With r2SCAN, we obtain for Cu₂HgGeSeS₃ [Cm, #8] a Hg NQCC (absolute value) of 99.1 MHz, a highest ν_NQR(Hg) of 51.2 MHz and an EFG asymmetry parameter η at the Ge site of 0.21.